PBEsol predicts that LiCdPdSn (F-43m) has a compression modulus of 86 GPa. PET-OMat-S (machine-learned potential) gives orthorhombic hafnium zirconate (HfZrO4) (Cmmm) (+1.5% (001) biaxial strain) an E_strained − E_unstrained of 6.012 meV atom⁻¹ and an average in-plane stress (tensile positive) of 4.853 GPa. PET-OMat-S+D3(BJ) (machine-learned potential) gives rhombohedral GaInSe2 (R3m) (remark: without LO-TO splitting) a maximum zone-center phonon frequency (no LO-TO splitting) of 260 cm-1. PBE gives wurtzite indium monophosphide (under 0.5 GPa) a wavenumber of the lowest-lying optical phonon at the Brillouin zone centre (negative if imaginary) of 53.44 cm-1. GFN1-xTB (tight binding) gives rhombohedral AgCuBr2 (R3m) (ε_[0001] = -1%, uniaxial) an E_strained − E_unstrained of 0.317 meV atom⁻¹ and an axial stress under uniaxial loading (tensile positive) of -0.358 GPa. PBE predicts that tetragonal Zn3Mn (P4/mmm) (+1.5% (100) biaxial strain) has a net spin moment of 0.0 Bohr magnetons per atom. r²SCAN predicts that tetragonal Zn4SSe3 (P4/mmm) has a calculated VBM–CBM gap of 0.0 eV. LDA predicts that tetragonal Pb4Se3Te (P4mm) has a volume of 28 Å³/atom. PBEsol gives tetragonal CoCs3Br5 (I4/mcm) (AFM, alternating (101) planes) a net spin moment of 0.0 Bohr magnetons per atom. SevenNet-0 (machine-learned potential) predicts that orthorhombic PNbO4 (Cmcm) has a volume of 12 Å³/atom. PBE+D3(BJ) predicts that NbTaS2Se2 (P3m1) has a DOS within ~0.2 eV of EF of 0.831 states/eV per atom. PET-OMat-S (machine-learned potential) gives a sheet of BiSbSeTe2 (+3% uniaxial strain in its plane, at right angles to a shortest lattice vector) an E_strained − E_unstrained of 4.327 meV atom⁻¹ and a uniaxial stress (tension positive) of 1.446 N/m. rev-vdW-DF2 gives trigonal Pt2Se3Te (P3m1) (-2.4% (0001) biaxial strain) an a of 3.577 angstrom, a lattice parameter c of 11.57 angstrom, a ρ of 9.780 g/cm3, an average nearest-neighbour interatomic distance of 2.598 angstrom, a shortest Te–X distance (X in the first shell) of 2.702 angstrom and a d_max from Te to its first coordination shell of 2.702 angstrom. r²SCAN gives rhombohedral NbZr3C4 (R-3m) (+1% (0001) biaxial strain) a volume of 13 Å³/atom. MACE-MPA-0 (machine-learned potential) predicts that trigonal GeSiC2 (P3m1) (biaxially strained by +3.6% in the (11-20) plane, cell otherwise fixed) has an E_strained − E_unstrained of 39.25 meV atom⁻¹ and an average in-plane stress (tensile positive) of 14.22 GPa. vdW-DF-C09 gives L12 ZnPt3 (Pm-3m) a DOS within ~0.2 eV of EF of 0.850 states/eV per atom and a Fermi-surface average of vF of 4.516 10⁵ m/s. PBE predicts that rhombohedral GaSc4Y2N7 (R3m) (constrained to the Y2Sc4InN7 lattice) has a direction-averaged hole mass mh (harmonic mean) of 0.596 mₑ. PBEsol predicts that monoclinic GeSi2Sb4 (P21/m) has a DOS within ~0.4 eV of EF of 0.326 states/eV per atom. SevenNet-l3i5 (machine-learned potential) gives orthorhombic NbPb2LaO6 (Pmm2) a volume of 18 Å³/atom. MACE-MPA-0 (machine-learned potential) gives rhombohedral AlGa2InO6 (R3) (ε_[0001] = +1.5%, uniaxial) an E_strained − E_unstrained of 1.725 meV atom⁻¹ and an axial stress under uniaxial loading (tensile positive) of 3.595 GPa. r²SCAN+rVV10 predicts that trigonal Sn3Si5 (P3m1) (constrained to the Ge3Si5 lattice) has a DOS within ~0.2 eV of EF of 0.100 states/eV per atom. r²SCAN+rVV10 gives monoclinic MoWS3Se (Cm) (shear strain of +6.75% between the [001] and [010] directions) a calculated VBM–CBM gap of 1.0 eV. PBE gives rhombohedral NiPd3Si4 (R3) a calculated VBM–CBM gap of 0.0 eV. MACE-MPA-0 (machine-learned potential) gives orthorhombic silicon(IV) oxide (SiO2) (Fddd) an E_form of -3.0 eV atom⁻¹. Experimentally, SiO2 (amorphous) has a formation enthalpy of -903.49 kJ/mol (298.15 K). r²SCAN gives monoclinic hafnium titanate (HfTiO4) (P21/c) (ε_[100] = +2%, uniaxial) a wavenumber of the lowest-lying optical phonon at the Brillouin zone centre (negative if imaginary) of -165.7 cm-1. PW91 predicts that monoclinic Pt3FeB4 (Cm) has a DOS within ~0.2 eV of EF of 0.310 states/eV per atom, a spin polarization near EF of 20.54 % and a max. atomic spin moment ms of 0.393 μB. PBEsol gives shandite-type SnInCo3S2 (shear strain of +1.5% between the [11-20] and [0001] directions) a calculated minimum direct band gap of 0.397 eV. PET-MAD-S 1.6 (machine-learned potential) gives rock-salt TiN (Fm-3m) (+4.5% shear strain between [001] and [110]) a wavenumber of the lowest-lying optical phonon at the Brillouin zone centre (negative if imaginary) of 534.9 cm-1. PBEsol gives half-Heusler ScPtSb (F-43m) a volume of 21 Å³/atom. PET-OMat-S+D3(BJ) (machine-learned potential) gives Bi2TeSe (P3m1) a wavenumber of the lowest-lying optical phonon at the Brillouin zone centre (negative if imaginary) of 19.08 cm-1. PBEsol predicts that tetragonal SnCSi6 (P-42m) (-1.5% (001) biaxial strain) has a volume of 18 Å³/atom. PBEsol predicts that orthorhombic Ga3Cd5 (Pmmm) (+3% (010) biaxial strain) has a d_max from Ga to its first coordination shell of 3.436 angstrom and a relative change in the (010) interplanar spacing of -3.181 %.